DFT results

silicon dioxide (space group P6222) by revPBE (remark: doubtful: it includes the strain energy of another functional's geometry) → energy relative to the Ima2 phase -9.95 meV atom⁻¹
Cl4Ga3Ni3P4 (space group Imm2) by DFT-PBEsol → average DOS within approximately ±0.4 eV of the Fermi level 0.319 states/eV per atom